Computed values

FrRb2HgF6 (#14) | r2SCAN meta-GGA | average Bader charge of Fr 0.95 e | average Bader charge of Rb 0.91 e | average Bader charge of Hg 1.59 e | average Bader charge of F -0.73 e
CaZnF4 (#36) | r2SCAN meta-GGA | energy offset between the first and second valence bands 0.00 eV
Rb3La2BiTe6 (C2/m) | r2SCAN+rVV10 | average Bader charge of Rb 0.78 e | average Bader charge of La 1.76 e | average Bader charge of Bi 0.92 e | average Bader charge of Te -1.13 e
Ca2Ir2Zn3Sn (Cm) | r2SCAN meta-GGA | number of electrons in occupied 5d states per Ir atom 8.6 | centroid of the occupied Ir 5d PDOS (EF = 0) -2.37 eV | number of electrons in occupied 3d states per Zn atom 10 | centroid of the occupied Zn 3d PDOS (EF = 0) -7.21 eV | number of electrons in occupied 5s states per Sn atom 1.6 | centroid of the occupied Sn 5s PDOS (EF = 0) -7.81 eV
CsErSnI6 (#149) | r2SCAN+rVV10 (remark: 4f levels left out) | hull distance 46 meV atom⁻¹ | volumetric mass density 4.43 g cm⁻³ | formation energy with SOC -1.240 eV atom⁻¹
ordered K0.5Na0.5ScCl4 (#10) | r2SCAN+rVV10 | electron density-of-states effective mass 8.2 m_0 | effective density of states for electrons at T = 300 K 5.9e+20 cm⁻³ | E_CB2 − E_CB1 0.45 eV | mh 6.0 m_0 | effective hole mass for density of states calculations 13 m_0 | 300 K effective density of valence-band states NV 1.2e+21 cm⁻³
La2AuZn4Ge3 (#115) | r2SCAN meta-GGA | absorptive part of the interband relative permittivity at 0.5 eV 45 | absorptive part of the interband relative permittivity at 0.75 eV 32 | absorptive part of the interband relative permittivity at 1 eV 34 | absorptive part of the interband relative permittivity at 1.25 eV 27 | absorptive part of the interband relative permittivity at 1.5 eV 26 | absorptive part of the interband relative permittivity at 2 eV 25
C4H5N9Zn (#14) | r2SCAN+rVV10 | average Bader charge of Zn 1.29 e | average Bader charge of C 0.72 e | average Bader charge of N -0.55 e | average Bader charge of H 0.15 e
Ca5NbN5 (Cm) | HSE06 hybrid DFT | calculated band-gap energy 1.6 eV
Cs2ScInTe4 (Fddd) | r2SCAN+rVV10 | number of electrons in occupied 5p states per Cs atom 6.0 | normalized first moment of the occupied Cs 5p projected density of states about the VBM -8.42 eV | number of electrons in occupied 3d states per Sc atom 1.7 | normalized first moment of the occupied Sc 3d projected density of states about the VBM -1.39 eV | number of electrons in occupied 5s states per In atom 1.1 | normalized first moment of the occupied In 5s projected density of states about the VBM -5.94 eV
Ba2AcPaN4 (#10) | r2SCAN meta-GGA | average Bader charge of Ba 1.33 e | average Bader charge of Ac 1.95 e | average Bader charge of Pa 2.47 e | average Bader charge of N -1.77 e
Cr5Rh6Zn (#71) | r2SCAN meta-GGA | bare plasma frequency ωpl 3.20 eV | rms band velocity at the Fermi level 2.37 ×10⁵ m/s | figure of merit ρ0λ 12.7 ×10⁻¹⁶ Ω m² | plasma frequency along the direction where it is lowest 2.95 eV | highest plasma frequency ωp in any direction 3.35 eV | ρλ product along the best axis 11.5 ×10⁻¹⁶ Ω m²